Computed values

r2SCAN+rVV10 gives a surface Mo atom (bonded to O and 10 Mo, and to Cl of the adsorbate; 1.1 Å below the adsorbate-free surface's top heavy atom; one of 4 alike) beside reacted Si2Cl6 (split into Cl4Si2 (on O) and 2 × Cl (on Mo)) on Mo(110), with half a layer of O in threefold hollows (2×1) (coverage 0.89 per nm²) (remark: other products may be lower) a bond distance R(Mo–O) of 2.03 Å, a minimum bond distance r_min(Mo–Mo) of 2.60 Å, a Mo-Mo bond length (max) of 3.23 Å and a length of the Mo-Cl bond to the adsorbed species of 2.66 Å.